Simulation summary

Experiment gives unstrained HfO2 (phase not stated) a static permittivity of 21 (approximate value). With PBE, we obtain for rutile HfO2 (+3.6% biaxial (001) strain at constant perpendicular cell length) a static permittivity of 51.5.